{"formula": "Cl₄FePd", "sg": "I4̄", "xc": "DFT-PBEsol", "largest single-site spin moment (m_max) [μB]": 3.402}
{"formula": "Rb2NiBi2", "sg": "Cmcm", "xc": "DFT-HSE06", "largest single-site spin moment (m_max) [μB]": 0.047}
{"formula": "Ba₃CaSe₄", "sg": "Cmmm", "case": "As-on-Se substitution (next to 5 Ba and 1 Ca), 1 in 16", "xc": "DFT-PBEsol", "remark": "doubtful: two programs disagree under PBEsol", "largest single-site spin moment (m_max) [μB]": 0.546}
{"formula": "ilmenite NiO₃Ti", "measured": "ordered moment = 2.3 μB (for Ni, neutron diffraction)", "xc": "DFT-r2SCAN", "remark": "not the ground state", "largest single-site spin moment (m_max) [μB]": 1.656}
{"formula": "EuKNaNbO₅(1 0 0) surface", "sg": "P4/nmm", "case": "5.6 Å film", "xc": "DFT-r2SCAN", "largest single-site spin moment (m_max) [μB]": 5.899}
{"formula": "O₇Sc₂V₂", "sg": "C2/m", "xc": "PBEsol+SOC", "largest single-site spin moment (m_max) [μB]": 0.959, "maximum absolute site-resolved orbital moment m_orb [μB]": 0.022}
{"formula": "La2FeCoO6", "sg": "R-3", "xc": "DFT-r2SCAN", "largest single-site spin moment (m_max) [μB]": 3.933}
{"formula": "CaCl₆CsMn(1 0 0) surface", "sg": "C2", "case": "13.8 Å film", "xc": "DFT-HSE06", "largest single-site spin moment (m_max) [μB]": 3.850}
{"formula": "BaVSn2F8", "sg": "P-1", "xc": "vdW-DF2", "largest single-site spin moment (m_max) [μB]": 2.675}
{"formula": "ErMnO₃(0 0 1) surface", "sg": "Pnma", "case": "5.2 Å film", "xc": "PBEsol+SOC", "largest single-site spin moment (m_max) [μB]": 3.421, "maximum absolute site-resolved orbital moment m_orb [μB]": 3.189}
{"formula": "Gd2Te3", "sg": "Pnma", "case": "(100) surface, 17.9 Å film", "xc": "DFT-PBEsol", "largest single-site spin moment (m_max) [μB]": 6.972}
{"formula": "H₆K₂Mn(1 1 0) surface", "sg": "Fm3̄m", "case": "5.7 Å film", "xc": "DFT-HSE06", "largest single-site spin moment (m_max) [μB]": 2.666}
{"formula": "Ga₂NiO₄", "sg": "I4₁/amd", "xc": "DFT-HSE06", "largest single-site spin moment (m_max) [μB]": 1.753}
{"formula": "CaF₄H₂", "sg": "Fddd", "case": "neutral F-site vacancy, 28-atom cell", "xc": "DFT-HSE06", "remark": "doubtful: two programs disagree under PBEsol", "largest single-site spin moment (m_max) [μB]": 0.343}
{"formula": "CoO₂Pt delafossite", "case": "Mn-on-Co substitution, 1 in 7", "xc": "DFT-r2SCAN", "remark": "doubtful: differences from other cells or methods may come from unequal k-meshes, smearings or other settings", "largest single-site spin moment (m_max) [μB]": 3.308}
{"formula": "GaPu₃(1 1 1) surface", "sg": "Pm3̄m", "case": "7.7 Å film", "xc": "DFT (LDA)", "remark": "not the ground state; doubtful: differences from other cells or methods may come from unequal k-meshes, smearings or other settings", "largest single-site spin moment (m_max) [μB]": 4.895}